1. the reaction Mo(N(CH3)2)4* + O* → Mo(CH3NCH2)(N(CH3)2)3* + OH* on Mo(110): harmonic transition-state theory on r2SCAN+rVV10//rev-vdW-DF2 (remark: the same calculation in rev-vdW-DF2 missed its lab check on barriers) log10 of the forward rate constant in s⁻¹ (200 °C, per site at unit coverages) 1.3, log10 of the forward rate constant in s⁻¹ (300 °C, per site at unit coverages) 3.4, log10 of the forward rate constant in s⁻¹ (400 °C, per site at unit coverages) 4.9, log10 of the backward rate constant in s⁻¹ (300 °C, per site at unit coverages) 1.6
2. the reaction CHC* → C2* + H* on Ru(0001) precovered with 3.9 O per nm², 1.02 nm² cell: harmonic transition-state theory on r2SCAN+rVV10//rev-vdW-DF2 (remark: the same calculation in rev-vdW-DF2 missed its lab check on clean surfaces' barriers; the layer rearranges into a higher form than its reference, and a lower one may exist) log10 of the forward rate constant in s⁻¹ (200 °C) -0.9, log10 of the forward rate constant in s⁻¹ (300 °C) 1.6, log10 of the forward rate constant in s⁻¹ (400 °C) 3.4, log10 of the backward rate constant in s⁻¹ (300 °C, per site at unit coverages) 7.1